Sb$_{2}$Te$_{3}$, lattice Sb atom given an initial recoil energy, quintuple-layer tetradymite, 6 bonded Te, 140 atoms at 0 K with the r2SCAN+rVV10 lattice, PKA direction roughly 3° from [000$\bar{1}$], 49° from pointing at a bonded neighbour, its line passing 2.3 Å from the Sb atom 4.0 Å ahead, a single 5.76 eV recoil event / r2SCAN meta-GGA (remark: not checked against measurements) / stored energy E$_{stored}$ of the displacement damage after structural relaxation 2.77 eV
monoclinic indium gallium zinc oxide (InGaZnO$_{4}$) (P2/m), complex formed by a W substitutional on In and a Zn-on-Ga antisite defect, Ga and Zn ordered in rows, charge 0, spin 1, on the In site with 6 O at a mean 2.19 Å, about Cs symmetry, nucleus: O with 1 W at 2.03 Å, 1 Zn at 2.05 Å and 2 In at 2.19 to 2.24 Å, 2.03 Å from the atom with the most spin, mean of 2 alike / HSE06 hybrid DFT (remark: sensitive to the k-mesh) / isotropic hyperfine interaction with the oxygen-17 nucleus -1.01 MHz / anisotropic part b of the ¹⁷O hyperfine interaction (A∥ = a$_{iso}$ + 2b) -2.65 MHz / C$_{Q}$(¹⁷O) 0.72 MHz / EFG asymmetry parameter η 0.66 / atomic spin population (Voronoi partitioning) 0.048 electrons / p-projected spin magnetization within the atom's PAW sphere 0.003 electrons
reaction AlH3(N(CH3)3)* → AlH2(N(CH3)3)* + H* on Al-terminated θ-CuAl2(001) precovered with 6.2 I per nm², surface cell area 1.46 nm² / RPBE//rev-vdW-DF2 (remark: any barrier to entering the layer is left out) / E$_{a}$,app (from the gas-phase reactant) 0.89 eV
tetragonal tungsten silicide (WSi$_{2}$) (I4/mmm), Cl at a vacancy trap on the W sublattice, Cl at a site neighboring 5 Si / PBEsol on rescaled r2SCAN geometries (remark: not checked against measurements) / vacancy trapping energy of interstitial chlorine neglecting zero-point energy (positive when trapping is favorable) 5.75 eV / energy released when the vacancy captures an interstitial Cl atom (positive if exothermic, with r²SCAN zero-point correction) 5.77 eV
CH$_{2}$CC* → CHCC* + H* over the clean Al-terminated D023-ZrAl$_{3}$(110) surface / harmonic transition-state theory on optB88-vdW//rev-vdW-DF2 (remark: the same calculation in rev-vdW-DF2 missed its lab check on barriers; a lower minimum than the products' lies just after the saddle) / common logarithm of the rate constant of the back reaction in s⁻¹ per site, at 300 °C and unit coverages 2.2
cubic perovskite TiSrO$_{3}$, Pd at an interstitial site / r2SCAN meta-GGA (remark: the spin is unsure; a lower state may be missing) / number of unpaired electrons per defect of charge +2 0.0 / number of unpaired electrons per defect of charge +1 1 / number of unpaired electrons per defect of charge 0 0.0
aminated monoclinic HfO2(001), with 3.8 bridging NH2 and 3.8 bridging OH per nm², surface O atom (bonded to 2 Hf, and to Mo of the adsorbate; accepting an H bond from O; 0.4 Å below the adsorbate-free surface's top heavy atom) beside intact adsorbed MoO2Cl2, coverage 0.95 per nm² / PBEsol ΔSCF on r2SCAN+rVV10 geometries (remark: its lab check passed, but had no case like this; the surface is metastable, as it has a lower form) / E$_{B}$(O 1s) (adsorbate-free surface E$_{vac}$ = 0, calibrated to one experimental line) 535.44 eV / O 1s relative binding energy (substrate line set to zero) 0.62 eV
the aqueous cleavage of the Ge-Ge bond of Ge(OGeH3)2(GeH3)-GeH3 (a cluster model of germanium under its native oxide) by water, 3 further explicit waters, in pure water, associative path / ωB97M-V/C-PCM//B3LYP-D4 (remark: this method missed its lab check) / G$_{rel}$ of the reactant complex (RC) at 25 °C, with the infinitely separated reactants set to zero 30.5 kJ/mol / free energy of intermediate 1 (adduct) at 25 °C with respect to the separated reactants 103.6 kJ/mol / ΔG$_{TS2}$ (Ge-Ge breaking, T = 25 °C, relative to the free reactants) 142.0 kJ/mol / Gibbs free energy change at 25 °C from the separated reactants to the second intermediate, with the bond broken and a new group bonded to the central atom 146.4 kJ/mol / ΔG of the product complex vs. separated reactants (25 °C) 6.7 kJ/mol
Ga$_{2}$O$_{3}$ in the amorphous phase, O atom (bonded to 3 Ga; 2.62 Å from the defect) at an O vacancy holding two H (charge 0; as two H on metals; the missing O was bonded to 3 Ga; nearest metals Ga at 1.8 Å, Ga at 1.9 Å, Ga at 2.0 Å, Ga at 2.8 Å and Ga at 3.2 Å) / r2SCAN meta-GGA (remark: not checked against measurements; a learned potential made the glass; with the core hole its sign may differ) / initial-state ΔBE(O 1s) vs. the O mean in the defect-free film -1.03 eV / initial-state contribution to the O 1s binding energy shift, referenced to the same atom with no defect present -0.08 eV
cubic Cu-Be compound CuBe (Pm$\bar{3}$m), shear plane (112), shear direction [$\bar{1}$$\bar{1}$1], remaining stresses zero / r2SCAN meta-GGA (remark: the structure may change to another form before the highest stress) / E$_{strain}$ at shear strain γ = 24.5% 42.6 meV/atom / E$_{strain}$ at shear strain γ = 26.2% 46.8 meV/atom / E$_{strain}$ at shear strain γ = 28% 51.2 meV/atom / E$_{strain}$ at shear strain γ = 28.6% 52.8 meV/atom / E$_{strain}$ at shear strain γ = 29.2% 54.3 meV/atom / E$_{strain}$ at shear strain γ = 30.3% 57.4 meV/atom
B replacing Si near the interface of Si$_{3}$N$_{4}$ on Si(001), located in Si, interface 1 at a distance of 3.8 Å / r2SCAN meta-GGA (remark: one site in one model; shallow levels aren't counted) / stable defect charge state q from VBM to CBM of Si -1 e
HfZrO4 (Pc), Al on Zr's site next to W on Hf's site, polar orthorhombic phase, Hf and Zr in alternate (001) planes, charge -2, spin 3/2, about C1 symmetry / DD-PBE0 on HSE06 geometries / spin population summed over all Al atoms 0.01 electrons / spin population summed over all Hf atoms 0.04 electrons / spin population summed over all O atoms 0.63 electrons / spin population summed over all W atoms 2.18 electrons / spin population summed over all Zr atoms 0.14 electrons
cubic Y2O3 (Ia-3), F on O's site next to F on O's site, charge -1, spin 1/2, about C1 symmetry, nucleus: Y with 6 O at 2.25 to 2.37 Å, 3.65 Å from the atom with the most spin / PBEsol on HSE06 geometries (remark: hardly checked against measurements for such a metal; the orbital term is left out, and may be large; the isotropic part lacks core polarization) / ⁸⁹Y Fermi contact coupling a$_{iso}$ -17.6 MHz / ⁸⁹Y dipolar hyperfine coupling constant T (A∥ = A$_{iso}$ + 2T) -2.92 MHz
As$_{2}$Se$_{3}$ glass, reaction As-Se + HF → As-F + H-Se of one molecule with one As-Se bond, minimum encountered when sampling such bonds / r2SCAN on r2SCAN+rVV10 geometries (remark: barely checked against measurements; a learned potential made the glass; probably about 0.2 eV too low, to judge by coupled cluster on molecules) / transition-state energy relative to the gas-phase molecule and pristine glass 0.63 eV
SiH$_{2}$CH$_{3}$ on the Si-terminated (112) surface of tetragonal MoSi$_{2}$ bearing 2.4 (CH$_{3}$)$_{3}$CN species per nm², surface cell area 1.65 nm² / rev-vdW-DF2 / shortest bond from adsorbate Si to surface Si 2.42 angstrom / C-H bond length of the adsorbed species 1.10 angstrom / C-Si bond length of the adsorbed species 1.90 angstrom / Si-H bond length of the adsorbed species 1.49 angstrom
AlH₃F* + RuF₄* → RuHF₄* + AlH₂F* step on the (110) surface of RuAl with mixed Al/Ru termination / r2SCAN+rVV10//rev-vdW-DF2 (remark: the same calculation in rev-vdW-DF2 missed its lab check; the energy of spin polarization is rev-vdW-DF2's; the path may rise further; only an estimate, as no saddle converged; the slab's lower magnetic state isn't used; further bonds break past the saddle; the top lies below the separated reactants or products) / ΔE‡ from the separately adsorbed reactants -0.01 eV